DFT results

## low-cristobalite SiO2(101) (NH2 coverage: 4.9 nm⁻²), band of the N-C stretch of CH3 bonded to N (mixed with the C-C stretch of CH3 bonded to C; the lower in wavenumber of 2 such; one mode per cell) at the reacting site after the step N-H* + Hf(NEtMe)4 → N-Hf(NEtMe)3* + HNEtMe, 1.6 nm² cell
PBEsol results
remark: such values missed their lab check in r2SCAN+rVV10; one of several forms of this termination; the product may have lower forms
vibrational frequency in the harmonic approximation: 982 1/cm

## CH3CH2I* dissociation to CH2CH2I* and H* on the Ru(0001) surface with 1.9 preadsorbed EtCp ligands per nm², 1.59 nm² cell
harmonic transition-state theory on rev-vdW-DF2 results
remark: this method missed its lab check on clean surfaces' barriers; any barrier to entering the layer is left out; the saddle is mainly another motion than the bond's breaking; may be too fast, as any rise to the separated fragments isn't counted; a reactant or product has no intact minimum; further bonds break past the saddle
base-10 logarithm of the reaction probability per incident gas molecule at 300 °C, if not blocked by the layer: 0.0

## amorphous InGaZnO4 with 6.9 OH per nm², surface Zn atom (bonded to 4 O; 1.9 Å below the adsorbate-free surface's top heavy atom) beside reacted TaCl5 (split into Cl4Ta (on In and O) and Cl (on Ga)), coverage 0.86 per nm²
HSE06 ΔSCF on r2SCAN+rVV10 geometries results
remark: its lab check passed, but had no case like this; one small patch, and a learned potential made the glass; the surface is metastable, as it has a lower form; its calibration, in a metal, may not carry over; other products may be lower
Zn 2p3/2 binding energy (referenced to the vacuum level of the adsorbate-free surface, calibrated to one measured line): 1026.33 eV

## a-HfO2 (6.7 OH/nm²), reaction C5H13O3Si* + H2 → C5H14O3Si + H* at a full inhibitor layer of trimethoxy(propyl)silane (bound by Si(nPr)(OMe)3 + H* → SiC5H13O2* + CH4O; 2.5 per nm²), 1.19 nm² cell, gas at 10 Pa
transition-state theory on optB88-vdW//r2SCAN+rVV10 results
remark: r2SCAN+rVV10 missed its lab check on layers' densities and losses; one patch of a glass that a learned potential made; the reference surface relaxed to a lower form; with estimated vibrations
Arrhenius activation energy for desorption of the gaseous product at 250 °C: 1.19 eV
log10 of the first-order rate constant for desorption of the gaseous product in s⁻¹ at 250 °C: 9.8

## GaN(10-10) with NH2 on every surface Ga and H on every surface N, one per atom, reaction NH2* + H2S → SH* + NH3 (surface group's replacement), 0.99 nm² cell
r2SCAN+rVV10 results
remark: the saddle covers only a later part of the step
q_Bader of the reacting Ga atom at the TS: 1.65 e
q_Bader of the reacting N atom at the TS: -1.12 e
q_Bader of the reacting S atom at the TS: -0.52 e
q_Bader of the reacting H atom at the TS: 0.40 e